[Boltzmann equation in r²SCAN+U] NiCr2O7 (P2_1/c), temperature: 300 (remark: without scattering by spins): mean lattice thermal conductivity in r2SCAN+U at 300 K = 1.69 W/(m K), lattice thermal conductivity in its worst direction at 300 K by the Boltzmann equation in r2SCAN+U = 1.33 W/(m K), ratio of the best direction's lattice thermal conductivity to the worst's at 300 K by the Boltzmann equation in r2SCAN+U = 1.52
[r²SCAN+rVV10] BaZn2As2 (111) surface (Pnma): surface energy = 0.84 J/m2
[r²SCAN+D4] GeS (Cmcm): density = 3.57 g/cm³, energy above competing phases = 28 meV/atom; vs lab value: GeS (amorphous): density 3.31 g/cm³
[DFT (r2SCAN)] TiMn20Si7 (R-3): net moment = 0.14 μB/atom